DFT results

- cubic IrRhZnSi(110) slab in #216, slab thickness = 6.3 Å: HSEsol work function Φ 5.01 eV
- orthorhombic Np(001) slab, slab thickness = 3.5 Å: LDA+SOC work function Φ 3.51 eV
- trigonal CoAg(10-10) slab in #164, slab thickness = 4.7 Å: PBEsol (remark: doubtful: this method may have relaxed the cell to another structure than the given one) work function Φ 4.76 eV
- monoclinic Pd2Zn3Al2(001) slab in #12, slab thickness = 12.6 Å: PBEsol work function Φ 4.32 eV
- tetragonal IrNi(001) slab in #141, slab thickness = 9.3 Å: r2SCAN+rVV10 work function Φ 5.42 eV
- monoclinic Ba3Pd2Cu2(010) slab in #12, slab thickness = 8.7 Å: HISS work function Φ 2.45 eV
- monoclinic CrP2(100) slab in #12, slab thickness = 3.5 Å: r²SCAN work function Φ 4.77 eV
- tetragonal Au3Cu(100) slab in #139, slab thickness = 5.9 Å: PBEsol work function Φ 5.06 eV
- hexagonal Mg3YSc3(0001) slab in #176, slab thickness = 13.1 Å: LDA work function Φ 3.82 eV
- tetragonal Ba2Y2Bi2S(100) slab in #139, slab thickness = 12.9 Å: HSE06 work function Φ 2.60 eV
- monoclinic Nb2MoTe6 in #12, freestanding sheet, 1L nanosheet: r2SCAN+D3(BJ) work function Φ 4.91 eV
- tetragonal WPt2Cu(110) slab in #123, slab thickness = 5.9 Å: r²SCAN work function Φ 4.98 eV
- LaYS2 in R-3m, (11-20) surface, 5.9 Å film: HSE06 work function Φ 2.24 eV
- VIrGa in P-62m, (10-10) surface, 12.4 Å film: HISS (remark: doubtful: the cells may be in different spin or electronic states, so their differences needn't come from the stated change) work function Φ 4.46 eV
- tetragonal IrRhNi2Al4(110) slab in #123, slab thickness = 6.2 Å: r²SCAN work function Φ 4.84 eV
- ω-Ti(10-11) slab, slab thickness = 20.5 Å: PBEsol work function Φ 4.05 eV [expt.: Ti (P63/mmc): work function = 4.33 eV (clean surface in vacuum)]
- monoclinic CoNi2Au3Sn6(100) slab in #12, slab thickness = 12.7 Å: HSE06 work function Φ 4.60 eV
- tetragonal Fe2Ge(101) slab in #139, slab thickness = 11.3 Å: r2SCAN+rVV10 work function Φ 3.89 eV
- trigonal ordered ZrSb0.5As0.25P0.25(11-20) slab in #164, slab thickness = 9.6 Å: HSE06 work function Φ 3.98 eV
- monoclinic Sc2Fe2CSn2(010) slab in #12, slab thickness = 6.7 Å: r²SCAN work function Φ 3.93 eV
- Pt6Ga8Ge in R-3, (10-11) surface, 11.8 Å film: BEEF-vdW work function Φ 4.80 eV
- rhombohedral Mg4RhPd2Au(11-20) slab in #166, slab thickness = 11.1 Å: r²SCAN work function Φ 4.18 eV
- hexagonal Y3RhAl3Sn2(10-10) slab in #189, slab thickness = 18.6 Å: HSE06 work function Φ 3.46 eV
- FeGa2Al6 in P-62m, (10-10) surface, 18.2 Å film: WC work function Φ 4.26 eV